When CsLiGeF6 (space group P312) is calculated with optB88-vdW, the average electron effective mass is 0.75 m₀. When RbCsHgTe (space group F-43m) is calculated with rMS-RPBEl, the average electron effective mass is 0.43 m₀.